First-principles data

| Compound | Space group | System | Method | Result |
|---|---|---|---|---|
| Co5GaSc5 | Cmcm, orthorhombic | - | DFT (r2SCAN) | Fermi-level density of states 0.64 per eV per atom |
| AsLa2Rh8 | Amm2, orthorhombic | - | DFT (r2SCAN) | main component Vzz of the EFG tensor at La 3.91 ×10²¹ V/m²; quadrupole asymmetry parameter for lanthanum 0.51; modulus of the lanthanum nuclear quadrupole coupling e²Qq/h 19.5 MHz; maximum lanthanum nuclear quadrupole resonance (NQR) frequency 4.06 MHz; main component Vzz of the EFG tensor at As -4.27 ×10²¹ V/m²; quadrupole asymmetry parameter for arsenic 0.10 |
| Zr2Zn16Ga | R3m | - | DFT (r2SCAN) | worst-axis ρ0λ 22.1 ×10⁻¹⁶ Ω m² |
| Br3Ca2EuSb | P4/mmm, tetragonal | - | r2SCAN+rVV10 shifted to the HSE06 gap | n∞ 2.20; ε∞ 4.84; refractive index at 589 nm 2.12; birefringence in the long-wavelength limit 0.064; Δn at 589 nm 0.027; direct optical absorption onset E_onset at 1 μm⁻¹ 1.64 eV |
| AlGa2Ta | I4/mmm, tetragonal | - | DFT (r2SCAN) | V/N 15.5 Å3/atom |
| Tm6Ni2Ga | Immm | - | DFT (r2SCAN) | ε2^inter(3 eV) 12; ε2^inter(5 eV) 5.6 |
| GaPdPtSc | F-43m, cubic | - | DFT (r2SCAN) | C11 169 GPa; C12 148 GPa; C44 48.9 GPa |
| GaLaRh2Si | I4mm, tetragonal | - | DFT (r2SCAN) | CIELAB lightness L* 73; a* 5; yellowness (b*) -4; CIELAB chroma C* 6 |
| AlZn7 | I4/mmm, tetragonal | - | DFT (r2SCAN) | R(450 nm) 72 %; R(550 nm) 90 %; R(633 nm) 96 %; R(650 nm) 96 % |
| Rh3SbY2 | P6_3/mmc, hexagonal | - | DFT (r2SCAN) | V/N 18.9 Å3/atom |
| Bi3O9SbTi | P2_1, monoclinic | Mössbauer signal from 121Sb nuclei | DFT (r2SCAN) | Sb isomer shift relative to InSb 8.01 mm/s; nuclear quadrupole coupling constant of antimony 3.32 mm/s; main component Vzz of the EFG tensor at Sb -7.58 ×10²¹ V/m²; quadrupole asymmetry parameter for antimony 0.37 |
| α-F2Sn | C2/c, monoclinic | - | r2SCAN shifted to the HSE06 gap | direct optical absorption onset E_onset at 1 μm⁻¹ 4.35 eV; calculated energy difference ΔE (absorption onset minus band gap) 0.41 eV; direct optical absorption onset E_onset at 10 μm⁻¹ 4.47 eV; α at 589 nm (direct transitions only) 0.00 per μm; η_max of an ideal 0.5 μm thick solar cell (direct transitions only) 0.0 % |
| Fe9LaTi2 | R-3m, rhombohedral | - | DFT (r2SCAN) | mean Bader charge on lanthanum atoms 1.23 e; mean Bader charge on titanium atoms 1.25 e; mean Bader charge on iron atoms -0.42 e |
| AsSc4Se2Si | P2/m, monoclinic | - | DFT (r2SCAN) | G-modulus 57.3 GPa; Young's modulus 140 GPa; lateral contraction ratio ν 0.22; mass density 4.45 g/cm^3; bulk modulus 84.8 GPa; universal elastic anisotropy (AU) 0.34 |
| Ba6Pd3Ag | P21/m | - | DFT (r2SCAN) | worst-axis ρ0λ 77.0 ×10⁻¹⁶ Ω m² |
| NSe5Zr4 | C2/m, monoclinic | - | DFT (r2SCAN) | minimum Zr–N interatomic distance 2.28 Å; minimum Zr–Se interatomic distance 2.64 Å |
| I3KTi | P1, triclinic | - | r2SCAN+U+rVV10 | energy above the convex hull 26 meV per atom; mass density 4.05 g/cm^3; ΔEf with SOC -1.247 eV atom⁻¹ |
| CrN3Ra2 | P-1, triclinic | - | hybrid DFT (HSE06) | calculated band-gap energy 1.75 eV |
| NbSb2Ti5 | P-4m2, tetragonal | - | DFT (r2SCAN) | Ti 3d projected DOS at the Fermi level (states/eV per Ti atom) 0.77; Nb 4d projected DOS at the Fermi level (states/eV per Nb atom) 0.67; Sb 5s projected DOS at the Fermi level (states/eV per Sb atom) 0.006; Sb 5p projected DOS at the Fermi level (states/eV per Sb atom) 0.077 |
| C8H10N4 | P2_1/c, monoclinic | - | r2SCAN+rVV10 | density of states effective mass for electrons 5.1 m_0; conduction band effective density of states Nc at room temperature 2.9e+20 cm⁻³; energy offset of the second conduction band from the first 0.00 eV; effective mass (holes) 2.6 m_0; mh* (DOS) 2.9 m_0; valence-band effective DOS at room temperature 1.3e+20 cm⁻³ |
| CuKSTe2Zr | Cmcm, orthorhombic | - | r2SCAN+rVV10 | main component Vzz of the EFG tensor at K 1.04 ×10²¹ V/m²; quadrupole asymmetry parameter for potassium 0.40; modulus of the potassium nuclear quadrupole coupling e²Qq/h 1.52 MHz; maximum potassium nuclear quadrupole resonance (NQR) frequency 0.779 MHz; main component Vzz of the EFG tensor at Cu 2.84 ×10²¹ V/m²; quadrupole asymmetry parameter for copper 0.91 |
| CoInLa3 | P6_3/mmc, hexagonal | - | DFT (r2SCAN) | ε2^inter(3 eV) 14; ε2^inter(5 eV) 6.9 |
| AlCr4Ta | F-43m, cubic | - | DFT (r2SCAN) | CIELAB lightness L* 84; a* -1; yellowness (b*) 2; CIELAB chroma C* 2 |
| TaOI2 | C2/m | - | r2SCAN+rVV10 | modulus of the oxygen nuclear quadrupole coupling e²Qq/h 1.11 MHz; maximum oxygen nuclear quadrupole resonance (NQR) frequency 0.332 MHz |